Simulation summary

tetragonal Ca$_2$ScVO$_6$ in I4/m / DFT-PBEsol / mean clamped-ion dielectric constant 6.785
tetragonal hafnium(IV) oxide in P4$_2$/nmc, nitrogen atom occupying an oxygen lattice site (N$_{O}$), 1/16 substitution / DFT-PBE / total spin magnetic moment of the cell 1 Bohr magnetons / maximum site-projected spin moment 0.691 Bohr magnetons
γ-InSe in R3m, Pb substituting for In (site 1 of 2), 1 in 14 / r²SCAN+D3(BJ) (remark: doubtful) / lattice parameter c 25.35 Å
CoCuGe2 in Pmn21, (100) surface, 5.3 Å film / DFT-PBE / WF 4.32 eV
monoclinic Cd$_4$ZnSe$_4$S in Cm / PW91 / formation energy -0.65 eV per atom
cubic AlGa$_3$Sb$_4$ in P$\bar{4}$3m / PBE+D3(BJ) / transverse sound velocity v$_t$ of the polycrystalline aggregate 2.412 km/s / θ$_D$^el 260.0 K
monoclinic Ge$_3$Si$_3$N$_8$ in Pm, selenium atom occupying a nitrogen lattice site (Se$_{N}$) (site 6 of 8), 1/16 substitution / hybrid DFT (HSE06) / calculated largest energy gap near the Fermi level 1.685 eV / calculated E$_{gap}$ (HOMO-LUMO) 0.727 eV / total spin magnetic moment of the cell 0.998 Bohr magnetons / maximum site-projected spin moment 0.265 Bohr magnetons
orthorhombic lithium orthotitanate in Cmcm, neutral oxygen interstitial (O$_{i}$), pure-element reservoirs, 36-atom supercell / SevenNet-0 (machine-learned potential) / formation energy E$_f$ 0.77 eV